Simulation summary

The band of the symmetric C-H stretch of CH3 bonded to Si (3 modes per cell) at the reacting site after the step O-H* + SiMe3(NMe2) → O-SiMe3* + HNMe2 on α-quartz SiO<sub>2</sub>(10-10) surface with 7.6 vicinal silanols/nm² (1.3 nm² cell) was studied in HSE06-D3(BJ) (remark: such values missed their lab check in r2SCAN+rVV10; the product may have lower forms), where its harmonic wavenumber (intensity-weighted mean) equals 3047 cm-1.
The band of the C-C stretch of CH3 bonded to C (mixed with the rock of CH3 bonded to C; the highest in wavenumber of 3 such; 4 modes per cell) at the reacting site after the step Hf(NEtMe)4 → Hf(NEtMe)3* + NEtMe* on bare beta-Si<sub>3</sub>N<sub>4</sub> (0001) (1.5 nm² cell) was studied in PBEsol (remark: such values missed their lab check in r2SCAN+rVV10; the product may have lower forms), where its harmonic wavenumber (intensity-weighted mean) equals 1041 cm-1.
Li on Ga's site next to P on N's site in wurtzite GaN (P63mc) (charge -2, C3v symmetry, local vibrational mode: the 3rd highest of 7, mostly of atoms other than the defect's Li, 2-fold degenerate) was studied in RPBE at r2SCAN's lattice (remark: may lie within the host's longitudinal optical band), where its harmonic wavenumber equals 734 cm-1.
The band of the skeletal bend at CH bonded to two C (the 2nd highest in wavenumber of 3 such; one mode per cell) at the reacting site after the step OH* + aniline → NHPh* + H2O on hydroxylated monoclinic HfO<sub>2</sub>(-111) with terminal and bridging OH densities of 2.3 and 2.3 nm⁻² respectively (1.3 nm² cell) was studied in rev-vdW-DF2 (remark: such values missed their lab check in r2SCAN+rVV10; the product may have lower forms), where its harmonic wavenumber equals 616 cm-1.